crystal, system, functional, remark, result
"freestanding Hf0.5Zr0.5O2 membrane with (101) faces and 6 cation layers, derived from the tetragonal P42/nmc polymorph", "indexed on a 3.6 × 3.6 × 5.2 Å cell, Hf and Zr in alternate planes, bare, doped with 2 Y for Hf and 1 O vacancy per 45 Å² cell, dopants in the outermost cation layer", one-shot HSE06 on r2SCAN+rVV10 orbitals and geometries, not checked against measurements; the doped film is only metastable; the k-mesh can miss a band edge, ionization energy of the surface near the dopants 7.68 eV; ionisation energy of the far face 7.82 eV; electron affinity (EA) at the face closest to the dopants 2.12 eV; electron affinity χ on the far side of the film 2.26 eV; calculated energy gap (counting any surface states) 5.6 eV
titanium solute at the Σ5 (310)[001] coincidence-site-lattice symmetric tilt boundary in bcc molybdenum, Γ = 1/0.78 atoms/nm², RPBE, the same calculation in r2SCAN missed its lab check, solute segregation energy to the lowest-energy site from a substitutional site in bulk Mo (negative if bound) 0.12 eV
CH3C(O)CHC(O)CH3(a) + O(a) → CH3C(O)CHC(CH2)O(a) + OH(a) on the Cu(111) slab, acac: acetylacetonate, harmonic transition-state theory on RPBE//rev-vdW-DF2, -, "300 °C reverse rate constant per site at unit coverages, log10(k/s⁻¹) 10.3"
"STHs (O-O peroxide defect, q = +2) in a-In-Ga-O (In/Ga = 1/5)", "on atoms within a few Å of an O site at the top of the valence band, originally bonded to Ga at 1.77 Å, Ga at 1.81 Å", DD-PBE0, "a learned potential made the glass; not checked against measurements, and a related check on crystals missed; one site in one model", (2+/0) charge transition level below the CBM 2.49 eV; (2+/0) charge transition level above the VBM 1.49 eV
reaction Ir(Cp)* + H* → Ir* + CpH* on Ir(211), -, rev-vdW-DF2, this method puts whole depositions too far uphill, ΔEr (each adsorbed species calculated separately) 0.27 eV
amorphous InGaZnO4 (cooled at 270 K/ps), "In atom (neighbours O at 2.06, 2.11, 2.20, 2.20, 2.44 and 2.45 Å; nearest metal Zn at 2.98 Å; 2.29 Å from the defect) at an O vacancy (charge +1; the missing O was bonded to 1 In, 1 Ga and 2 Zn; nearest metals Ga at 1.8 Å, Zn at 2.1 Å, In at 2.3 Å, Zn at 2.7 Å and Ga at 3.5 Å)", DFT-r2SCAN, not checked against measurements; a learned potential made the glass; it may ionize in a larger cell; this method's Ga and In couplings were 30 to 70% too small in two measured radicals; the isotropic part lacks core polarization; this form is never the stable one in HSE06, isotropic hyperfine interaction with the indium-115 nucleus 141 MHz; smallest-magnitude eigenvalue of the In-115 hyperfine matrix 134 MHz; second-strongest principal hyperfine coupling to the indium-115 nucleus 135 MHz; principal value of A(¹¹⁵In) with the largest magnitude 155 MHz
amorphous phase of HfO2, "reaction Hf-O + CH3OH → Hf-OCH3 + H-O of one molecule with one Hf-O bond, for one 2.17 Å Hf–O linkage taken as typical, its attacked Hf having 7 bonds to O and its outgoing O bridging 4 Hf at 101°, 106° and 130° to the linkage", rev-vdW-DF2 on r2SCAN+rVV10 geometries, not checked against measurements; a learned potential made the glass; other bonds change too; the search is unsure in glasses with a metal, initial-state energy (molecule next to the bond) referenced to the free gas and the bare glass 2.59 eV
the gas-phase reaction CoBr3 → CoBr2 + Br, -, ωB97M(2)//PBE0-D3(BJ), -, bond dissociation energy at 298 K (as an enthalpy) 148.6 kJ/mol
hydroxylated (101) face of α-cristobalite (SiO2) bearing 4.9 Q³ silanols per nm², "etch step (*O)3SiCl + HF(g) + H2O(g) → (*O)2SiClF + *OH + H2O(g) (HF breaking the Si-O back bond, with H2O as the proton's relay), cell area 1.63 nm²", HSE06-D3(BJ)//r2SCAN+rVV10 with a ωB97M-V cluster correction, not checked against measurements; a better way to the gas may need less, desorption energy of the gas-phase product 0.45 eV
"hydroxylated MgO(111), with 13.1 bridging OH per nm², after adsorbing 1.1 HF per nm²", "reaction HF(g) → HF(surface, split or whole), 0.92 nm² cell", rev-vdW-DF2//r2SCAN+rVV10, "not checked against measurements; a rebuilt layer, which a real surface needn't reach", mean reaction energy between zero coverage and this coverage -1.48 eV
polar o-ZrO2 with 6.25% of the cations replaced by Ce, "single-domain (001) epitaxial film at 0% in-plane biaxial strain, single Zr30Ce2O64 SQS, 1 ∥ long axis, 3 ∥ polarization defined relative to the fluorite phase", DFT (LDA), not checked against measurements, elastic constant C11 389 GPa; elastic constant C22 389 GPa; elastic constant C33 370 GPa; elastic constant C23 136 GPa; elastic constant C13 131 GPa; elastic constant C12 165 GPa
a-Al2O3 (7.2 OH/nm²), "reaction C4H4N* + H2 → pyrrole + H* at a full inhibitor layer of pyrrole (bound by pyrrole + OH* → C4H4N* + H2O; 2.7 per nm²), 1.11 nm² surface unit cell, gas-phase pressure of 10 Pa", transition-state theory on ωB97M-V//r2SCAN+rVV10, r2SCAN+rVV10 missed its lab check on layers' densities and losses; one patch of a glass that a learned potential made; the slab has a lower form, kB T² d ln k_des/dT for the gaseous product at 250 °C 0.66 eV; log10 k in s⁻¹ for the product desorption step at 250 °C 9.8